DFT results

When tetragonal In3Ni (P42/mnm) is calculated with PET-OMat-S (machine-learned potential), the V/N is 21.8 Å3/atom. When tetragonal WV2 (I4/mmm) is calculated with HSE06, the D(E) averaged from about 0.4 eV below to about 0.4 eV above EF is 0.981 states/eV per atom. We ran PBEsol on tetragonal CoIr8(100) surface (I4/mmm) (film 4.0 angstroms in thickness) and found that its net magnetization is 0.27 μ_B/atom. When orthorhombic Ga2PtMgSr(100) surface (Imm2) (film 4.4 angstroms in thickness) is calculated with rev-vdW-DF2 (remark: doubtful: it includes the strain energy of another functional's geometry), the surface energy per unit area is 0.91 J/m². We ran AM05 on Al substituting for Si in TiPdSi (Pnma) (1 in 8) (remark: doubtful: it includes the strain energy of another functional's geometry) and found that its substitutional energy is 1.19 eV. We ran LDA on monoclinic GaBaLiP2 (C2/m) (remark: doubtful: it includes the strain energy of another functional's geometry) and found that its E_form is -0.81 eV atom⁻¹. We ran PBEsol on monoclinic ZrIn2Cl6(001) surface (C2/m) (film 5.7 angstroms in thickness) and found that its theoretical minimum direct energy gap is 2.727 eV. We ran optB88-vdW on a neutral P monovacancy (next to 2 Ga and 2 In) in triclinic Ga2In6P3As5 (P1) (relative to the pure elements, supercell of 32 atoms) (remark: doubtful: it includes the strain energy of another functional's geometry) and found that its formation energy E_f is 2.23 eV.